First-principles data

| crystal | symmetry | case | method | remark | change in the ideal tensile strength from the pure host's [%] |
|---|---|---|---|---|---|
| TiN | Fm-3m, no. 225 | ordered alloy with Mo substituting for 1 of 8 Ti atoms, neutral Ti7MoN8 cell of symmetry Fm-3m, in tension along [100], other stresses relaxed | RPBE | not checked against measurements; earlier instabilities weren't tested; the pure host has one before its peak; too small to tell from the k-mesh's error | -0.5 |